formula & space group & case & functional & largest principal self-force constant with all other atoms frozen [eV/Å²] & on-site IFC (intermediate axis, other atoms fixed) [eV/Å²] & smallest eigenvalue of the on-site force-constant matrix with all other atoms held fixed [eV/Å²] \\
\hline
β-Ga$_{2}$O$_{3}$ & C2/m & Si–vacancy complex (SiGa–VGa), charge -2, at a 4-fold site of Ga, Ci but nearly C2h symmetry, atom: the defect's Si, with 6 O as neighbours & r²SCAN & 39.2 & 21.2 & 16.2 \\